one-monolayer-thick NbOI2 nanosheet adopting the NbOI2 structure type, +4% strain along the M–O chain axis only, halide-bridged axis clamped, geometry relaxed from a polar starting point by PBEsol (remark: not checked against measurements) -> 2D stress along the metal-oxygen chain axis (positive if tensile) 2.61 N/m, 2D stress along the halogen-bridged axis (positive if tensile) 0.22 N/m